Computed values

With r2SCAN, we obtain for Co4Ta2HfGe2Si2 in Immm, No. 71 a volume per atom of 13.4 Å3/atom.